Task: estimate the PBEsol result for Sm₂O₃ (space group C2/m) (remark: 4f moments left out).
Answer: total magnetic moment per atom 0.00 Bohr magnetons per atom

Task: estimate the r²SCAN result for AgNaO (space group P4₂/ncm).
Answer: total magnetic moment per atom 0.00 Bohr magnetons per atom

Q: What does r²SCAN give for ScNaP₂Se₆ (space group R3)?
A: The total magnetic moment per atom is 0.00 Bohr magnetons per atom.

Task: estimate the PBE result for TiMgN₂ (space group P3m1).
Answer: total magnetic moment per atom 0.00 Bohr magnetons per atom

Task: estimate the r²SCAN result for TaGaBa₂O₆ (space group Cmcm).
Answer: total magnetic moment per atom 0.00 Bohr magnetons per atom

Task: estimate the r²SCAN+rVV10 result for EuHO (space group P4/nmm).
Answer: total magnetic moment per atom 2.00 Bohr magnetons per atom

Task: estimate the PBE result for AgPO₃ (space group P2₁2₁2₁).
Answer: total magnetic moment per atom 0.00 Bohr magnetons per atom

Task: estimate the r²SCAN result for CuNiSc₃Si (space group Cmc2₁).
Answer: total magnetic moment per atom 0.00 Bohr magnetons per atom

Task: estimate the HSE06 result for Ta₂Sr₃Ba₃O₁₁ (space group P1).
Answer: total magnetic moment per atom 0.00 Bohr magnetons per atom

Q: What does r²SCAN give for TlSbO3 (space group R-3)?
A: The total magnetic moment per atom is 0.00 Bohr magnetons per atom.

Q: What does optB86b-vdW give for Ge₅Sb₂Te₅ (space group P3m1)?
A: The total magnetic moment per atom is 0.00 Bohr magnetons per atom.

Task: estimate the r²SCAN result for Ir₂ScNa₃O₉ (space group P3̄m1).
Answer: total magnetic moment per atom 0.00 Bohr magnetons per atom

Q: What does PBE give for ZrCs₂F₆ (space group P3̄m1)?
A: The total magnetic moment per atom is 0.00 Bohr magnetons per atom.

Q: What does r²SCANh give for CaZn2P2 (space group P-3m1)?
A: The total magnetic moment per atom is 0.00 Bohr magnetons per atom.

Q: What does r²SCAN give for Rh₂ThP₂ (space group P4/nmm) (remark: the magnetic order is undecided)?
A: The total magnetic moment per atom is 0.09 Bohr magnetons per atom.

Task: estimate the r²SCAN+rVV10 result for Sr₂RbBr₄Cl (space group I4/mcm).
Answer: total magnetic moment per atom 0.00 Bohr magnetons per atom

Task: estimate the r²SCAN result for FeLaN₂ (space group P3₁21).
Answer: total magnetic moment per atom 0.00 Bohr magnetons per atom

Task: estimate the r²SCAN result for Ta₂Ca₄O₉ (space group P3).
Answer: total magnetic moment per atom 0.00 Bohr magnetons per atom

Task: estimate the r²SCANh result for AlPb₂SbO₆ (space group Fm3̄m).
Answer: total magnetic moment per atom 0.00 Bohr magnetons per atom

Task: estimate the PBE result for PdK₂H₂ (space group Immm).
Answer: total magnetic moment per atom 0.00 Bohr magnetons per atom

Task: estimate the r²SCAN+U result for Fe₂AgO₄ (space group C2/m).
Answer: total magnetic moment per atom 0.71 Bohr magnetons per atom

Q: What does r²SCAN give for Al₂SiO₂N₂ (space group P2/m)?
A: The total magnetic moment per atom is 0.00 Bohr magnetons per atom.

Q: What does r²SCAN give for YGe₃ (space group Pm3̄m)?
A: The total magnetic moment per atom is 0.00 Bohr magnetons per atom.

Task: estimate the PBE result for RbAuCl3 (space group I4/mmm).
Answer: total magnetic moment per atom 0.00 Bohr magnetons per atom

Task: estimate the r²SCAN result for Ti₃SbN (space group Cmcm).
Answer: total magnetic moment per atom 0.00 Bohr magnetons per atom

Q: What does r²SCAN give for TlCuThSe3 (space group Cmcm)?
A: The total magnetic moment per atom is 0.00 Bohr magnetons per atom.

Q: What does r²SCAN+rVV10 give for ThNI (space group R3̄m)?
A: The total magnetic moment per atom is 0.00 Bohr magnetons per atom.

Q: What does PBEsol give for SnCo₂Fe₂Ti₃ (space group R3̄m)?
A: The total magnetic moment per atom is 0.24 Bohr magnetons per atom.

Task: estimate the r²SCAN result for Ti₃SbH₂ (space group P4₂/mmc).
Answer: total magnetic moment per atom 0.00 Bohr magnetons per atom

As measured, CrTlS2 (phase not stated) has a saturation moment per atom of 0.497 μB (powder, 3 K).
Task: estimate the r²SCAN+rVV10 result for CrTlS₂ (space group R3̄m) (remark: the magnetic order is undecided).
Answer: total magnetic moment per atom 0.75 Bohr magnetons per atom

Q: What does r²SCAN give for Ga₄Ti₂Y (space group I4/mmm)?
A: The total magnetic moment per atom is 0.00 Bohr magnetons per atom.

Q: What does r²SCAN give for Al₃Y₃Si₂B (space group P6̄2m)?
A: The total magnetic moment per atom is 0.00 Bohr magnetons per atom.